Simulation summary

compound	symmetry	case	functional	remark	result
Zn$_{17}$La$_2$	R$\bar{3}$m, #166	geometry optimized at the r²SCAN level	LAK	-	ρλ along the a axis at constant λ 22.1 ×10⁻¹⁶ Ω m²; product of bulk resistivity and electron mean free path for current along c, with constant mean free path 20.8 ×10⁻¹⁶ Ω m²; ρλ product (constant mean free path, from the direction-averaged conductivity) 21.6 ×10⁻¹⁶ Ω m²
TlAuSb	Pna2$_1$, #33	r²SCAN meta-GGA geometry, axes labelled b, a, c from longest to shortest	HSE06 hybrid DFT	without dispersion, so weakly bound layers or chains may lie too far apart	ρλ along the a axis at constant λ 97.1 ×10⁻¹⁶ Ω m²; resistivity–mean free path product for transport along b, constant-λ approximation 47.2 ×10⁻¹⁶ Ω m²; product of bulk resistivity and electron mean free path for current along c, with constant mean free path 77.7 ×10⁻¹⁶ Ω m²; ρλ product (constant mean free path, from the direction-averaged conductivity) 67.6 ×10⁻¹⁶ Ω m²
K2SrIn7	Cmcm	r2SCAN structure, axes a < b < c	DFT (PBEsol)	-	ρλ along the a axis at constant λ 30.6 ×10⁻¹⁶ Ω m²; resistivity–mean free path product for transport along b, constant-λ approximation 43.3 ×10⁻¹⁶ Ω m²; product of bulk resistivity and electron mean free path for current along c, with constant mean free path 47.5 ×10⁻¹⁶ Ω m²; ρλ product (constant mean free path, from the direction-averaged conductivity) 39.0 ×10⁻¹⁶ Ω m²
perovskite AlTi$_3$N	-	geometry optimized at the r²SCAN level	HSE06 hybrid DFT	the lattice has imaginary phonons at 295 K in one or more functionals	ρ₀λ figure of merit in the constant-mean-free-path approximation 21.3 ×10⁻¹⁶ Ω m²
cubic Laves phase Al2Lu	Fd-3m	-	TASK	not checked against measurements	ρ₀λ figure of merit in the constant-mean-free-path approximation 14.3 ×10⁻¹⁶ Ω m²
RhTaSi	Pnma, #62	after r2SCAN structural relaxation, unit cell with b < a < c	DFT (PBEsol)	-	ρλ along the a axis at constant λ 59.3 ×10⁻¹⁶ Ω m²; resistivity–mean free path product for transport along b, constant-λ approximation 39.4 ×10⁻¹⁶ Ω m²; product of bulk resistivity and electron mean free path for current along c, with constant mean free path 54.6 ×10⁻¹⁶ Ω m²; ρλ product (constant mean free path, from the direction-averaged conductivity) 49.6 ×10⁻¹⁶ Ω m²
PbSc$_3$C	Pm$\bar{3}$m, #221	geometry optimized at the r²SCAN level	r2SCAN meta-GGA	-	ρ₀λ figure of merit in the constant-mean-free-path approximation 20.1 ×10⁻¹⁶ Ω m²
tetragonal titanium hydride	-	geometry optimized at the r²SCAN level	DFT (PBEsol)	-	ρλ along the a axis at constant λ 15.1 ×10⁻¹⁶ Ω m²; product of bulk resistivity and electron mean free path for current along c, with constant mean free path 13.8 ×10⁻¹⁶ Ω m²; ρλ product (constant mean free path, from the direction-averaged conductivity) 14.7 ×10⁻¹⁶ Ω m²